compound	symmetry	case	method	remark	result
geikielite (magnesium titanate)	-	tantalum-on-magnesium substitution, 1 of 14 replaced	r2SCAN	-	net spin magnetic moment per cell 3 Bohr magnetons; highest spin magnetic moment among all atomic sites 0.406 Bohr magnetons
Cu₂ZrSe₃	P2₁/m	-	PET-OMat-S+D3(BJ) (machine-learned potential)	-	isotropic shear modulus μ (Hill approximation) 22.78 GPa; Young's modulus (Voigt–Reuss–Hill average) 57.85 GPa; max. Γ phonon freq. (computed cell) 282.1 1/cm; ν_H 0.270
Sr₂Ir₂GaSi	P4mm	neutral argon interstitial, relative to the pure elements, supercell of 24 atoms	r2SCAN	-	E_form 2.6 eV
Ti₃Ni₄	R3̄	platinum-on-nickel substitution (8-fold site), 1 of 16 replaced	HSE06	-	ΔE_sub -1.0 eV
PbTiAlSnO₆	Pm	-	HSE06	doubtful: it includes the strain energy of another functional's geometry	mixing energy relative to PbTi₂SnO₆ and PbAl₂SnO₆ in the Amm2 structure 84.99 meV/atom
Bi₃SbTe₆(0 1 0) surface	P2₁/m	8.6 Å slab	r2SCAN	-	γ_surf 0.2 J m⁻²
WCr₄Al	F4̄3m	manganese-on-chromium substitution, 1 of 16 replaced	r2SCAN	-	lattice parameter a 6.713 angstrom; average nearest-neighbor distance at the 6-coordinate dopant site 2.371 angstrom; relative variation of the volume per atom -0.336 %
GeSi7	R3m	Al substituting for Si (site 12 of 14), 1 in 42	MACE-MPA-0 (machine-learned potential)	-	ΔE_sub 0.4 eV
GeBiSbTe₄	Pm	atomically thin sheet, 1-layer-thick film	MS1	doubtful	E_vac − E_VBM 5.2 eV
Hf₆N₂O	P3̄1m	neutral nitrogen vacancy, 27-atom host supercell	r2SCAN	-	avg. 1NN radial relaxation around the defect (+ outward, − inward) 0.058 angstrom; displacement d_max of the most displaced host atom 0.061 angstrom
TaRuPtPd	Pmmm	neutral Pt-on-Ta antisite, 32-atom cell, from the pure elements	r2SCAN+D3(BJ)-ATM	-	E_form 2.9 eV
In2Se	P63/mmc	(0001) surface, 5.6 Å film	r2SCAN+SOC	-	calculated minimum direct band gap 1.213 eV
ordered Mg₀.₂Hg₀.₄Zn₀.₄Te	I4̄m2	-	HSE06	-	lattice parameter a 4.506 angstrom; unit-cell edge length c 31.96 angstrom; mass density 6.114 g cm⁻³; nearest-neighbor distance averaged over all atoms 2.738 angstrom; minimum nearest-neighbour distance 2.685 angstrom
CdI2-type calcium iodide	-	-	MGGAC	-	conduction-band effective mass 0.80 m0
PtPdTe3S	P3m1	sheet, 1 layer	rVV10	-	energy of cleavage 0.9 J m⁻²
LuWO₄(0 1 0) surface	P2/c	11.0 Å slab	HSE06	doubtful	calculated electronic band gap 0.4 eV
Hf₃Te₂	I4/mmm	scandium-on-hafnium substitution (10-fold site), 1 of 15 replaced	HSE06+D3(BJ)	-	density of states N(E) averaged over approximately E_F ± 0.4 eV 0.384 states/eV per atom
FeCoSn₄	I422	-	LDA	-	density of states N(E) averaged over approximately E_F ± 0.2 eV 0.764 states/eV per atom; DOS spin polarization near E_F -37.03 %; highest spin magnetic moment among all atomic sites 1.678 Bohr magnetons
NbW₄Mo(1 0 0) surface	C2/m	11.7 Å slab	r2SCAN	-	WF 4.3 eV
CuC₄N₂H₄Cl₂	C2/m	atomically thin sheet, 1-layer-thick film	r2SCAN+D3(BJ)-ATM	-	E_vac − E_VBM 5.9 eV
wurtzite LiBr	P63mc	(10-10) surface, 7.2 Å film	LDA	-	CBM depth below vacuum 2.7 eV
Sc₂As(0 0 1) surface	P4/nmm	14.8 Å slab	r2SCAN	-	WF 2.5 eV
LuCuAl	P-62m	(10-10) surface, 6.0 Å film	BEEF-vdW	doubtful	density of states N(E) averaged over approximately E_F ± 0.2 eV 0.947 states/eV per atom
tetragonal zircon BVO	-	cadmium-on-bismuth substitution, 1 of 6 replaced	r2SCAN	-	ΔE_sub 2.2 eV
RhMnSe₄	P2/m	-	PBEsol+DMFT	-	calculated electronic band gap 0.0 eV
Ag₅Cu₄	R3	-	EAM (force field)	-	c44 30.58 GPa; ν_H 0.367
Sr₂CaSbBr₃	P4/mmm	neutral calcium vacancy, 28-atom host supercell	r2SCAN+D4	doubtful: the moment doesn't fit the electron count, so bands are partly filled on this k-mesh	net spin magnetic moment per cell 1.333 Bohr magnetons; highest spin magnetic moment among all atomic sites 0.295 Bohr magnetons
Ti4TaAl2C3	R3m	-	HSE06	-	density of states N(E) averaged over approximately E_F ± 0.4 eV 0.255 states/eV per atom
Cs2KRbMg2Cd2Sb4	Fmm2	-	DSH	-	calculated electronic band gap 1.1 eV
Fe₃Ge(1 1 0) surface	Fm3̄m	8.0 Å slab	PBEsol+SOC	-	WF 4.7 eV
LaZnAl	C2/m	neutral antisite zinc on the aluminum sublattice, 24-atom host supercell	r2SCAN	-	density of states N(E) averaged over approximately E_F ± 0.4 eV 0.475 states/eV per atom
MgCd₂Zn₄Te₇	R3m	neutral antisite magnesium on the zinc sublattice (site 1 of 4), relative to the pure elements, supercell of 42 atoms	WC	doubtful: it includes the strain energy of another functional's geometry	E_form -1.0 eV